Simulation summary

When CsRb2BiF6 in R3 is calculated with DFT (PBEsol) (remark: without LO-TO splitting), the top zone-centre optical mode is 422 cm⁻¹.
When Rb2InBiI6 in R3 (at 4 GPa) is calculated with PET-OMAD-S (machine-learned potential), the volume is 36 Å^3/atom.
We ran DFT (LDA) on Co4NiPd3Si4 in I-42m (remark: doubtful: it includes the strain energy of another functional's geometry) and found that its E_f is -0.3 eV per atom.
When In4P3Sb in I-42m is calculated with DFT (LDA), the E_f is -0.2 eV per atom.